Q: What does r²SCAN give for IMn2Pd5 (P-4m2)?
A: The bulk modulus is 39 GPa.

Task: estimate the r²SCAN+rVV10 result for AlGeAsO6 (Pmn21).
Answer: bulk modulus 220 GPa

Q: What does r²SCAN give for Cl2O5Zr3 (C2/m)?
A: The bulk modulus is 43 GPa.

Task: estimate the r²SCAN result for In8NiTe6 (Fm-3m).
Answer: bulk modulus 37 GPa

Q: What does r²SCAN give for CaCu4Sr (Imm2)?
A: The bulk modulus is 56 GPa.

Task: estimate the r²SCAN+rVV10 result for Al4BrLiSb4 (Pmn21).
Answer: bulk modulus 43 GPa

Task: estimate the r²SCAN result for Zn3Be4O7 (Cmc21).
Answer: bulk modulus 186 GPa

Q: What does r²SCAN+rVV10 give for CaHfSe6Y2 (Fdd2)?
A: The bulk modulus is 46 GPa.